InSe (0001) [P6₃/mmc]/Al₂TiO₅ (010) [Cmcm] interface / r²SCAN+rVV10 with HSE06 band edges / valence offset (film less substrate): 3.37 eV / conduction offset (film less substrate): -0.23 eV
Fm-3m LaN(100) on I4/mmm Ba2ZrS4(001) / r²SCAN+rVV10 with HSE06 band edges / valence offset (film less substrate): 1.05 eV / conduction offset (film less substrate): 0.33 eV
BeTe (110) [F4̄3m]/CuBr (110) [F4̄3m] interface / HSE06 hybrid DFT (remark: not checked against measurements) / valence offset (film less substrate): 0.71 eV / conduction offset (film less substrate): 0.91 eV
Pbca HfO2(010) on Pm-3m TlCl(110) / r²SCAN+rVV10 with HSE06 band edges / valence offset (film less substrate): -1.62 eV / conduction offset (film less substrate): 2.13 eV
P63mc BeO(10-10) on Pnma Sr2Ge(001) / r²SCAN+rVV10 with HSE06 band edges / valence offset (film less substrate): -5.26 eV / conduction offset (film less substrate): 3.55 eV
BaTiO₃ (010) [Amm2]/Cu₂WS₄ (001) [I4̄2m] interface / r²SCAN+rVV10 with HSE06 band edges / valence offset (film less substrate): -0.64 eV / conduction offset (film less substrate): 0.57 eV
Ba₂HfS₄ (110) [I4/mmm]/Ag₂BaS₂ (101̄1) [P3̄m1] interface / r²SCAN+rVV10 with HSE06 band edges / valence offset (film less substrate): -0.62 eV / conduction offset (film less substrate): -0.98 eV
InGaSb₂ (112) [P4̄m2] [zincblende (110)]/CdSnAs₂ (110) [I4̄2d] interface, coincidence cell 2 / HSE06 hybrid DFT (remark: not checked against measurements) / valence offset (film less substrate): 0.64 eV / conduction offset (film less substrate): 0.56 eV